Crystal, Symmetry, System, Functional, Remark, Result
KNbO3, Amm2, "neutral K vacancy, 30-atom cell", PBE0, -, calculated highest occupied to lowest unoccupied eigenvalue gap 0.000 eV
Sb2SiZn, R3m, "(11-20) surface plane, 4.3 Å thick film", PBEsol, -, conduction band minimum below the vacuum level 4.4 eV
CaO12Pb2Sr3Ti2, P-4, -, PBEsol, doubtful: the cell and its end members may not have kept one structure, mixing enthalpy with respect to I4/m Sr2PbTiO6 and I4/m Ca2PbTiO6 2.295 meV per atom
CoFe4, I4/mmm, "(0 0 1) surface plane, 7.0 Å thick film", WC, doubtful: it includes the strain energy of another functional's geometry, E_surf 3.0 J/m^2
O4SeSn, Pnma, -, HSEsol, -, calculated largest energy gap near the Fermi level 4.050 eV; calculated highest occupied to lowest unoccupied eigenvalue gap 4.050 eV
Ba2TiNbO6, P4/mmm, "Cl substituting for O (next to 1 Nb and 1 Ti), 16.7% Cl", optB88-vdW, -, mean density of states in a window of roughly ±0.4 eV centred on EF 0.304 states/eV per atom
Hf2S6Sn, C2/m, -, optB88-vdW, -, E_f -1.4 eV atom⁻¹
N3TaW2, P-62c, "(10-10) surface plane, 13.0 Å thick film", PBE, -, mean density of states in a window of roughly ±0.2 eV centred on EF 0.511 states/eV per atom